[r²SCAN+rVV10//rev-vdW-DF2] BH₃ adsorbed on Ru(0001) precovered with 1.3 hfac per nm², 1.59 nm² cell, hfac: hexafluoroacetylacetonate (remark: the same calculation in rev-vdW-DF2 missed its lab check on clean surfaces; the clean surface's cell may differ in width): change in adsorption energy from the clean surface (positive if weaker) = -0.06 eV
[optB88-vdW//rev-vdW-DF2] I adatom on Rh(111) with 2.5 Me-amd per nm² preadsorbed, 1.57 nm² cell, Me-amd: N,N'-dimethylacetamidinate (remark: the same calculation in rev-vdW-DF2 missed its lab check on clean surfaces; the clean surface's cell may differ in width): change in adsorption energy from the clean surface (positive if weaker) = -0.08 eV
[rev-vdW-DF2] O₃ adsorbed on Ir(111) precovered with 1.9 hfac per nm², 1.61 nm² cell, hfac: hexafluoroacetylacetonate (remark: this method missed its lab check on clean surfaces; the layer rearranges into a higher form than its reference, and a lower one may exist; an adsorbed state may be short-lived; it may split as it lands; the clean surface was searched harder than the layer; the clean surface's cell may differ in width): change in adsorption energy from the clean surface (positive if weaker) = 0.17 eV
[r²SCAN+rVV10//rev-vdW-DF2] CH₂OH/Mo(110) with 2.3 EtCp nm⁻² preadsorbed, A = 1.75 nm² (remark: the same calculation in rev-vdW-DF2 missed its lab check on clean surfaces; the clean surface's cell may differ in width): change in adsorption energy from the clean surface (positive if weaker) = 0.29 eV